Task: estimate the time-dependent r2SCAN result for AgCu2AsS4 [I-42m, #121].
Answer: main peak of electron energy loss by TDDFT 19.9 eV